Calculated properties

DFT-LDA predicts that Hf3N (P6_322) has a D(E) averaged from about 0.4 eV below to about 0.4 eV above E_F of 0.567 states/eV per atom.